Crystal & Case & Method & Remark & Result \\
\hline
wurtzite GaN & In_Ga–N_i pair, spin magnetic moments of 2 and 1 μB in charge states +1 and 0, respectively, metastable in charge state 0 & r²SCAN + one-dimensional multiphonon theory with HSE06 coupling & the pair isn't bound at some charges; from an extrapolated curve; such values missed their lab check badly, and real capture can be far faster & direct multiphonon capture cross-section at 300 K (hole capture at charge 0) 1.3e-17 cm² \\
interstitial O atom in the vicinity of the a-HfO2/a-SiO2 interface & interface 1, 1.3 Å into a-HfO2, charge +1: bonded to 3 Hf, charge -2: bonded to 1 Hf + 1 Si & r²SCAN & one site in one model; the glass itself may hold the carrier; includes a wider rearrangement of the stack; the defect moves or rebonds away from this site; not converged with the cell's size; its depth differs with its charge; the same calculation in HSE06 missed its lab check & transition level above valence band of amorphous HfO2 (0/-2) 0.77 eV \\
scission of the Si–O bond of Si(C6H5)(OH)2-OSiH3, a cluster model of a low-κ film or a silane monolayer, by HF together with H3O⁺ in water & microsolvated by 3 additional H2O, c(preassociated etchant) = 1 mol/L, associative path & PBE0-D3(BJ)/SMD//B3LYP-D4 & this method missed its lab check; in ωB97M-V/SMD it lies below a neighboring minimum, so is no barrier from that side & Gibbs energy of the fourth transition state relative to the separated reactants (Si-O breaks, 25 °C) 42.0 kJ/mol \\
H-terminated GaN(0001)-(2×2) with N adatoms & neutral Sb atom on N's site, 1.05 nm² surface cell & r²SCAN+rVV10 & includes a rearrangement of the surface & Bader charge of the Sb atom (in an adatom's place) -0.13 e; Bader charge of the Sb atom (in the second atomic layer) -0.35 e; Bader charge of the Sb atom (in the fourth atomic layer) -0.67 e \\
wet-chemical oxidation of the Ge-Ge bond in a Ge(GeH3)3-GeH3 cluster representing germanium by aqueous ClO⁻ & oxidation by a one-step mechanism, 1 mol dm⁻³ etchant, 3 explicit water molecules added & PBE0-D3(BJ)/SMD//B3LYP-D4 & this method missed its lab check & Gibbs energy of the reactant complex relative to the separated reactants (25 °C) 27.2 kJ/mol; Gibbs energy of the transition state relative to the separated reactants (2 Ge-O bonds form, Ge-Ge breaks and O-Cl breaks, 25 °C) 101.5 kJ/mol; Gibbs energy of the product complex relative to the separated reactants (25 °C) -270.7 kJ/mol \\
surface reaction cyclo[CCCHCHCH]* → CHCHCHCC* on a Ni2Al3(10-11) surface terminated by Al & - & rev-vdW-DF2 & this method missed its lab check & activation barrier from the adsorbed reactant 2.04 eV \\
isolated slab with 8 metal-atom layers built from bulk P42/nmc Hf0.5Zr0.5O2 in the (112) orientation & indexed with a = 3.6 Å, b = 3.6 Å, c = 5.2 Å, alternating Hf/Zr layers, coverage of 5 H2O per 37 Å² surface cell on each side & r²SCAN+rVV10 & not checked against measurements; it may have no barrier to the lower form; some molecules are loosely bound and turn easily; sensitive to the arrangement of H; only metastable & magnitude of the difference between its faces' vacuum levels 0.45 eV \\
a free-standing (010) film of 10 cation layers cut from β (C2/m) Ga2O3 & indexed on a 12.2 × 3.0 × 5.8 Å cell, with 2 H2O taken up on each face per 69 Å² cell & PBEsol on r²SCAN+rVV10 geometries & not checked against measurements; sensitive to the arrangement of H & magnitude of the difference between its faces' vacuum levels 1.19 eV \\